Simulation summary

Ca-Mg-Au compound CaMgAu$_2$ (R$\bar{3}$m, no. 166), (11$\bar{2}$0)-oriented surface, 7.0 Å film / HSEsol / work function φ: 3.15 eV
Fe-Pt-Pd compound Fe$_5$Pt$_4$Pd (P4/mmm, no. 123), (110)-oriented surface, 7.6 Å film / HSE03 / work function φ: 4.63 eV
Ca$_4$Sn$_2$N (calcium tin nitride), (001)-oriented slab, about 7 Å thick (on the ordered crystal's own axes), with Cd for the outermost Ca / hybrid DFT (HSE06) / work function φ: 4.37 eV
Cr-Ir-Pd compound CrIr$_2$Pd (R$\bar{3}$m, no. 166), (10$\bar{1}$0)-oriented surface, 7.7 Å film / DFT (r2SCAN) / work function φ: 4.86 eV
Cs-Cu-Bi compound Cs$_5$CuBi$_2$ (R$\bar{3}$m, no. 166), (10$\bar{1}$0)-oriented surface, 9.3 Å film / optB88-vdW / work function φ: 2.05 eV
HfCuGe$_2$ (hafnium copper germanide) (P4/nmm, no. 129), (100)-oriented surface, 5.6 Å film / DFT (LDA) / work function φ: 4.59 eV
Hf-Rh-Cu compound Hf$_4$RhCu (P4/mmm, no. 123), (101)-oriented surface, 12.2 Å film / hybrid DFT (HSE06) / work function φ: 3.15 eV
BaLaAu4 (P6/mmm), (11-20) surface, 9.5 Å film / DFT-PBEsol / work function φ: 3.47 eV